First-principles data

DFT-PBEsol gives Rb2MgCdF6 [Fm-3m] a low-frequency dielectric constant of 8.2. DFT-PBEsol predicts that ordered Cd<sub>0.25</sub>Zn<sub>0.75</sub>Se<sub>0.5</sub>Te<sub>0.5</sub> [P3m1] has a Hill-averaged shear modulus G<sub>H</sub> of 20.42 GPa, a VRH-averaged elastic modulus E of 54.12 GPa, an elastic stiffness c11 of 77.61 GPa, an elastic stiffness c12 of 39.21 GPa, an elastic stiffness c13 of 32.50 GPa and an elastic stiffness c33 of 102.6 GPa.